- Cs11LiMn4O16 (I-42m): r2SCAN+U nearest neighbours (Mn–O) 1.69 Å, nearest neighbours (Li–O) 2.05 Å, nearest neighbours (Cs–O) 2.87 Å
- Fr5CuPoO2 (P4/mmm): r2SCAN+rVV10 nearest neighbours (Cu–O) 1.79 Å, nearest neighbours (Fr–O) 3.04 Å, nearest neighbours (Fr–Po) 4.06 Å
- YAgAs2 (I4/mmm): r2SCAN nearest neighbours (Ag–As) 2.77 Å, nearest neighbours (As–As) 2.79 Å, nearest neighbours (Y–As) 2.95 Å
- Pt5CuSi (P4/mmm): r2SCAN nearest neighbours (Pt–Si) 2.44 Å, nearest neighbours (Pt–Cu) 2.74 Å
- RaNp(PO4)2 (C2/c): r2SCAN nearest neighbours (P–O) 1.53 Å, nearest neighbours (Np–O) 2.30 Å, nearest neighbours (Ra–O) 2.81 Å
- Ca5Pd4In (P4/mmm): r2SCAN nearest neighbours (Ca–Pd) 3.03 Å, nearest neighbours (Ca–In) 3.30 Å
- Y2Au8Ga (Immm): r2SCAN nearest neighbours (Au–Ga) 2.51 Å, nearest neighbours (Au–Au) 2.77 Å, nearest neighbours (Y–Au) 2.95 Å
- Ca3Al8 (Immm): r2SCAN nearest neighbours (Al–Al) 2.58 Å, nearest neighbours (Ca–Al) 3.26 Å